{"formula": "P4/nmm BaHCl(101) on Cmm2 V2MoO8(010)", "xc": "r²SCAN+rVV10 with HSE06 band edges", "valence-band edge of the film above that of the substrate [eV]": 1.14, "conduction-band edge of the film above that of the substrate [eV]": 3.62}